Computed values

PBEsol+DMFT at 600 K with a fixed double counting, paramagnetic gives Ti3VC4 (Pm-3m, #221) a charge gap of the paramagnetic DMFT solution of 0.0 eV, a mass renormalisation factor within DMFT of 1.10, a DMFT Sommerfeld coefficient per mole of formula units of 6.3 mJ/(mol K²), a DMFT instantaneous local magnetic moment of 1.713 μ_B and a long-time μ_loc (DMFT) of 0.10 μ_B.

r2SCAN+U predicts that NiTiTeO6 (P-31c, #163) has a cell volume per atom of 10.9 Å^3/atom.

DFT (r2SCAN) predicts that the (0001) surface of NaBC (P63/mmc) has a specific surface energy of 0.86 J/m².

DFT (r2SCAN) predicts that K2NaGaAs2 (Ibam, #72) has a mass per unit volume of 3.25 g/cc, an energy above the convex hull of competing phases of -47 meV atom⁻¹ and a cohesive energy (E_coh) of 2.54 eV/atom. When it is measured, the density is 3.25 g/cm³ (X-ray density).

AMSET (on r2SCAN's bands) gives Na3BiO3 (I-43m, #217) an electron mobility in the cell of 2.0 cm2/V·s and a hole mobility in the cell of 0.6 cm2/V·s.

DFT (r2SCAN) predicts that Ba3NiSb2O9 (0001) (P-3m1, #164) has a specific surface energy of 1.00 J/m².

DFT (r2SCAN) gives ThTc2Si2 (I4/mmm) a compression modulus of 157 GPa.

hybrid DFT (HSE06) predicts that claudetite (As2O3) (P21/c) has a calculated band-gap energy of 5.02 eV. In the lab, it shows a band gap of 4.0 eV (monoclinic).

r2SCAN+rVV10 gives lead telluride (PbTe) (P63/mmc, #194) a total magnetic moment per atom of 0.00 μB per atom.

DFT (r2SCAN) predicts that ZrPdSn (100) (F-43m, #216) (remark: may be polar) has a specific surface energy of 1.74 J/m².

DFT (r2SCAN) predicts that NaY(PO4)F (C2/m, #12) has a cell volume per atom of 12.0 Å^3/atom.

hybrid DFT (HSE06) predicts that SrSiO3 (P-1) has a calculated smallest valence-to-conduction band separation at the same k-point of 6.19 eV and a calculated fundamental gap including spin–orbit effects of 6.19 eV.

DFT (r2SCAN) gives Mn2Sn3O8 (P63mc, #186) a cell volume per atom of 12.7 Å^3/atom.

DFT (r2SCAN) predicts that NaTlO (C2/m, #12) has a cell volume per atom of 19.5 Å^3/atom.

DFT (r2SCAN) predicts that ditungsten boride (W2B) (I4/m, #87) has a compression modulus of 346 GPa.

DFT (r2SCAN) predicts that Zr2Ni17 (P63/mmc, #194) has a compression modulus of 206 GPa.